Cl-doped Σ27(115)[11̄0] STGB in fcc Cu, substitutional at a Cu site 1.1 Å from the GB plane, one solute per 1.00 nm² by r2SCAN (remark: this method missed its lab check) → solute segregation energy, referenced to a substitutional site in bulk Cu (negative values favour segregation) -0.53 eV